Nitrogen-site selenium in beta-Si3N4 (3-fold Si-coordinated N site, mean distance 1.74 Å, total magnetic moment 0 μB for q = -1 and 1 μB for q = -2, metastable configuration for q = -1) was studied in r²SCAN (remark: it has rearranged away from the named sites; one charge is never the lowest (negative U); this method missed its lab check), where its (-1/-2) double acceptor level above the valence band equals 3.57 eV and its (-1/-2) double acceptor level below the conduction band equals 1.42 eV.

The reaction [C6H5N]H* + MoCl5 → [C6H5N]MoCl4* + HCl at a full inhibitor layer of aniline (bound by aniline → C6H6N* + H*; 1.7 per nm²), less one molecule per cell, on bare amorphous HfO2 substrate (in-plane cell area 1.19 nm², pressure of the gas 10 Pa) was studied in transition-state theory on HSE06-D3(BJ)//r2SCAN+rVV10 (remark: not checked against measurements; an upper limit; one patch of a glass that a learned potential made; other bonds change too; the reference layer relaxed to a lower form; with estimated vibrations), where its Arrhenius-form activation energy for release of the gaseous product from the surface at 400 °C equals 0.90 eV and its log10 of the rate coefficient for desorption of the gaseous product in s⁻¹ at 400 °C equals 7.7.

the transition state in the aqueous oxidation of the Ge-Ge bond of Ge(SiH3)2(OH)-GeH3 (a cluster model of SiGe) by HO2⁻ (3 further explicit waters, etchant at 1 mol/L, one-step oxidation; at this point: 2 Ge-O bonds form, Ge-Ge breaks, O-O breaks and H transfer) was studied in B3LYP-D4/C-PCM, where its Ge-Ge bond distance (bond to the leaving group) equals 2.659 Å, its unsigned wavenumber of the imaginary mode equals 485 cm^-1, its internuclear distance of the nascent Ge–O bond equals 1.914 Å and its bond angle between the attacking and departing groups equals 64 °.

Within r2SCAN+rVV10, a 2-atom Au cluster on monolayer 1T-HfS2 (unreacted with the surface) (remark: this method missed its lab check) is found to have an energy of the heaped or upright form less the flat-lying form of -0.18 eV.

the reaction CHCCHCCH* → CHCCH* + CHC* on Al-terminated RuAl(100) was studied in optB88-vdW//rev-vdW-DF2 (remark: not checked against measurements), where its surface reaction energy ΔE, each adsorbate in its own cell equals 0.85 eV.

An S atom (bonded to H and C, and to Ga of the surface; donating an H bond to O) of intact adsorbed EtSH on InGaZnO4 (amorphous, 6.9 surface OH per nm²) (θ = 0.86 nm⁻²) was studied in r2SCAN ΔSCF on r2SCAN+rVV10 geometries (remark: not checked against measurements; one small patch, and a learned potential made the glass; the surface is metastable, as it has a lower form), where its ΔEB(S 2p3/2) relative to S bound to H and C in C₂H₅SH(g) equals -0.69 eV, its initial-state part of the S 2p3/2 shift (relative to S bonded to H and C in gaseous EtSH) equals 0.95 eV and its final-state (screening) part of the S 2p3/2 shift (relative to S bonded to H and C in gaseous EtSH) equals -1.64 eV.

the gas-phase reaction Rh(EtCp)(cod) → RhH(cod) + cyclo[C(CHCH3)CHCHCHCH] (cod: 1,5-cyclooctadiene) was studied in r2SCAN-D4//PBE0-D3(BJ) (remark: the same calculation in ωB97M-V missed its lab check on main-group barriers; the saddle lies below the separated products), where its enthalpy of activation at 298 K for a single step equals 305.0 kJ/mol.

Within LAK on r2SCAN geometries, B-substituted 3C-SiC (F-43m) at a doping level of 1.5×10²¹ atoms/cm³ (3.12% of Si lattice positions) (periodically repeated neutral dopants, lattice constants fixed at the undoped r2SCAN values, no SOC) (remark: not checked against measurements) is found to have a number of valence-band holes per acceptor of 1.

N at a (10-11)[1-210] STGB in hcp Ru (solute coverage 1.52 atoms/nm²) was studied in RPBE (remark: the same calculation in r2SCAN missed its lab check), where its energy change on moving the solute from its most stable bulk Ru site to the most stable segregation site (negative if bound) equals -0.63 eV.

Within rev-vdW-DF2, the reaction H2O* → OH* + H* on Si-terminated CoSi2(111) precovered with 16.1 Si per nm² (1.12 nm² cell) (remark: not checked against measurements) is found to have a surface reaction energy ΔE, each adsorbate in its own cell of -1.26 eV.

Within r2SCAN+rVV10, a surface Si atom (bonded to 4 Ni and Si, and to Zn of the adsorbate; 0.1 Å above the adsorbate-free surface's top heavy atom; one of 2 alike) beside intact adsorbed ZnMe2 on bare NiSi(010), in the setting Pnma, whose b is the shortest axis (coverage 0.89 per nm²) (remark: the thin slab distorts; the surface is metastable, as it has a lower form; at best metastable, as a reacted form is lower) is found to have a shortest Si-Ni bond distance of 2.24 Å, a d_max(Si–Ni) of 2.41 Å, a r(Si-Si) of 2.49 Å and a Si–Zn(ads) bond length of 2.56 Å.

Within r2SCAN+rVV10, cadmium-site platinum in CdTe is found to have a nearest-neighbour Pt–Te distance, charge state 0 of 2.63 Å, a Pt displacement from the ideal lattice site, charge state 0 of 0.19 Å, a nearest-neighbour Pt–Te distance, charge state -1 of 2.64 Å and a Pt displacement from the ideal lattice site, charge state -1 of 0.05 Å.